Task: estimate the r²SCAN result for La₂YRu in #63.
Answer: plasma energy ħω_p 2.83 eV, RMS Fermi velocity 3.65 ×10⁵ m/s, ρ·λ 23.8 ×10⁻¹⁶ Ω m², smallest intraband plasma frequency 1.88 eV, highest plasma frequency ωp in any direction 3.62 eV and product of bulk resistivity and mean free path (ρ0λ) along the optimal axis 15.5 ×10⁻¹⁶ Ω m²

Q: What does r²SCAN give for La₃Co₂Si₄ in #12?
A: The plasma energy ħω_p is 2.22 eV, the RMS Fermi velocity is 2.94 ×10⁵ m/s, the ρ·λ is 31.7 ×10⁻¹⁶ Ω m², the smallest intraband plasma frequency is 1.74 eV, the highest plasma frequency ωp in any direction is 2.44 eV and the product of bulk resistivity and mean free path (ρ0λ) along the optimal axis is 27.8 ×10⁻¹⁶ Ω m².

Task: estimate the r²SCAN result for Ca2GeN2 in P42/mbc.
Answer: plasma energy ħω_p 0.77 eV, RMS Fermi velocity 2.55 ×10⁵ m/s, ρ·λ 239 ×10⁻¹⁶ Ω m², smallest intraband plasma frequency 0.27 eV, highest plasma frequency ωp in any direction 1.28 eV and product of bulk resistivity and mean free path (ρ0λ) along the optimal axis 92.0 ×10⁻¹⁶ Ω m²

Task: estimate the r²SCAN result for HfZr3Si2 in Fmm2.
Answer: plasma energy ħω_p 3.41 eV, RMS Fermi velocity 4.43 ×10⁵ m/s, ρ·λ 20.0 ×10⁻¹⁶ Ω m², smallest intraband plasma frequency 2.76 eV, highest plasma frequency ωp in any direction 4.42 eV and product of bulk resistivity and mean free path (ρ0λ) along the optimal axis 12.2 ×10⁻¹⁶ Ω m²

Task: estimate the r²SCAN result for CeRh in #63.
Answer: plasma energy ħω_p 3.63 eV, RMS Fermi velocity 2.68 ×10⁵ m/s, ρ·λ 12.0 ×10⁻¹⁶ Ω m², smallest intraband plasma frequency 3.27 eV, highest plasma frequency ωp in any direction 4.00 eV and product of bulk resistivity and mean free path (ρ0λ) along the optimal axis 10.3 ×10⁻¹⁶ Ω m²

Task: estimate the r2SCAN+rVV10 result for Sr₂GeSbTe₅ in #36.
Answer: plasma energy ħω_p 1.77 eV, RMS Fermi velocity 4.66 ×10⁵ m/s, ρ·λ 77.1 ×10⁻¹⁶ Ω m², smallest intraband plasma frequency 0.57 eV, highest plasma frequency ωp in any direction 2.55 eV and product of bulk resistivity and mean free path (ρ0λ) along the optimal axis 37.6 ×10⁻¹⁶ Ω m²

Task: estimate the r²SCAN result for SrPd₁₂B₆ in #166.
Answer: plasma energy ħω_p 3.42 eV, RMS Fermi velocity 4.25 ×10⁵ m/s, ρ·λ 18.4 ×10⁻¹⁶ Ω m², smallest intraband plasma frequency 3.41 eV, highest plasma frequency ωp in any direction 3.43 eV and product of bulk resistivity and mean free path (ρ0λ) along the optimal axis 17.6 ×10⁻¹⁶ Ω m²

Task: estimate the r²SCAN result for LaIr₂Zn₂ in #123.
Answer: plasma energy ħω_p 4.05 eV, RMS Fermi velocity 5.13 ×10⁵ m/s, ρ·λ 16.9 ×10⁻¹⁶ Ω m², smallest intraband plasma frequency 3.53 eV, highest plasma frequency ωp in any direction 4.29 eV and product of bulk resistivity and mean free path (ρ0λ) along the optimal axis 15.2 ×10⁻¹⁶ Ω m²

Q: What does r²SCAN give for Ni₆RhZn in #69?
A: The plasma energy ħω_p is 4.76 eV, the RMS Fermi velocity is 3.44 ×10⁵ m/s, the ρ·λ is 9.90 ×10⁻¹⁶ Ω m², the smallest intraband plasma frequency is 4.71 eV, the highest plasma frequency ωp in any direction is 4.83 eV and the product of bulk resistivity and mean free path (ρ0λ) along the optimal axis is 8.95 ×10⁻¹⁶ Ω m².

Task: estimate the r²SCAN result for CaPtInSn in C2/m.
Answer: plasma energy ħω_p 4.22 eV, RMS Fermi velocity 7.26 ×10⁵ m/s, ρ·λ 21.5 ×10⁻¹⁶ Ω m², smallest intraband plasma frequency 3.79 eV, highest plasma frequency ωp in any direction 4.91 eV and product of bulk resistivity and mean free path (ρ0λ) along the optimal axis 16.1 ×10⁻¹⁶ Ω m²

Q: What does r²SCAN give for CaV₂Ru₃ in #123?
A: The plasma energy ħω_p is 2.76 eV, the RMS Fermi velocity is 2.70 ×10⁵ m/s, the ρ·λ is 20.3 ×10⁻¹⁶ Ω m², the smallest intraband plasma frequency is 2.37 eV, the highest plasma frequency ωp in any direction is 2.94 eV and the product of bulk resistivity and mean free path (ρ0λ) along the optimal axis is 20.2 ×10⁻¹⁶ Ω m².

Q: What does r²SCAN give for YRuRh₂Ga₄ in #166?
A: The plasma energy ħω_p is 3.90 eV, the RMS Fermi velocity is 5.44 ×10⁵ m/s, the ρ·λ is 18.2 ×10⁻¹⁶ Ω m², the smallest intraband plasma frequency is 1.93 eV, the highest plasma frequency ωp in any direction is 4.58 eV and the product of bulk resistivity and mean free path (ρ0λ) along the optimal axis is 13.2 ×10⁻¹⁶ Ω m².